Simulation summary

DFT-r2SCAN run on HgCd5S3Se3 (space group P3m1), aluminum atom occupying a cadmium lattice site (site 1 of 5), 1 in every 15 substituted finished: calculated largest spacing between adjacent energy levels near the Fermi level = 0.555 eV, calculated energy of the lowest unoccupied state relative to the highest occupied state = 0.000 eV